## AuGdSi in P63/mmc
PBE results
maximum magnetic moment on an individual atom: 6.98 μ_B
μ_0M: 1.29 T
magnitude of the spin polarisation P at the Fermi energy: 54 %
E(lowest non-FM order) − E(FM): 6 meV per magnetic atom

## Be3MgNaF9 in R3
HSE06 results
theoretical direct band gap: 9.60 eV